First-principles data

Q: What does r2SCAN+rVV10//rev-vdW-DF2 give for the surface reaction TiH(CH<sub>3</sub>)Cl<sub>2</sub>(ads) + H(ads) → Ti(CH<sub>3</sub>)Cl<sub>2</sub>(ads) + H<sub>2</sub>(ads) on γ-TiAl(110), Al-terminated (remark: the same calculation in rev-vdW-DF2 missed its lab check; the saddle is only one stage's, and another may be higher; DFT didn't follow the whole path; the slab's lower magnetic state isn't used)?
A: The E<sub>TS</sub> − E<sub>IS</sub>, with the reactants adsorbed separately as the initial state is 1.64 eV.

Q: What does rev-vdW-DF2 give for the reaction Ru(C2H5)Cp(CO)2* + O* → Ru(C2H5)Cp(CO)* + CO2* on Ru(0001) precovered with 5.0 O per nm² (1.59 nm² cell) (remark: this method missed its lab check on clean surfaces' barriers; the barrier may be too low, as DFT didn't follow the whole path; DFT didn't follow the whole path)?
A: The E<sub>TS</sub> − E<sub>IS</sub>, with the reactants adsorbed separately as the initial state is 1.42 eV.